When the (0001) surface of NOTi4 (#164) is calculated with DFT-r2SCAN, the work function is 4.37 eV.

We ran DFT-r2SCAN on Ga2S2Se2Zr (#160) and found that its density is 4.33 g/cm³, its energy above competing phases is 2 meV/atom and its cohesive energy is 4.35 eV/atom.

When the (111) surface of Co2Ga4GeZn (#3) is calculated with RPBE (remark: relaxed again to a volume 8% larger than its try's), the adsorption energy of H by RPBE is -0.19 eV.

When Ca3MgTe4 (#139) is calculated with r2SCAN+rVV10, the volume is 30.6 Å³ per atom.

When B2LiMgN4Y (#10) is calculated with DFT-r2SCAN, the magnetic moment is 0.00 μB per atom.

We ran DFT-r2SCAN on the (110) surface of GaAl3As4 (P-43m) and found that its surface energy is 0.82 J/m².

When the (010) surface of ordered OsGa0.5Al1.5 (#38) is calculated with DFT-r2SCAN, the surface energy is 2.03 J/m².

We ran DFT-r2SCAN on N3V12W (#148) and found that its density is 7.22 g/cm³, its energy above competing phases is 49 meV/atom, its cohesive energy is 5.49 eV/atom and its states at Fermi level is 0.73 per eV per atom.

When vacancy-ordered double perovskite Cl6K2Ti is calculated with r2SCAN+rVV10, the shear modulus is 11 GPa and the Young's modulus is 27 GPa.

We ran DFT-r2SCAN on Zr3O5Cl2 (C2/m) and found that its bulk modulus is 43 GPa.

When BaFKTe (#129) is calculated with r2SCAN+rVV10, the volume is 30.3 Å³ per atom.

When CoLaO3 (#11) is calculated with DFT-r2SCAN, the shear modulus is 54 GPa and the Young's modulus is 146 GPa. Measurements on CoLaO3 (R-3c) find a Young's modulus of 83 GPa (ceramic).

When Co3NbSi3Ta2 (#38) is calculated with DFT-r2SCAN, the bulk modulus is 230 GPa.

When hafnon (HfO4Si) is calculated with DFT-r2SCAN, the theoretical band gap is 5.96 eV. Experiment gives HfO4Si (amorphous) a band gap of 6.0 eV.

We ran DFT-r2SCAN on the (116) surface of Ta2WRe4Al (I4/mmm) and found that its work function is 4.51 eV.

We ran DFT-r2SCAN on Cd2HfO6Si (#14) and found that its density is 8.17 g/cm³, its energy above competing phases is 116 meV/atom and its cohesive energy is 5.50 eV/atom.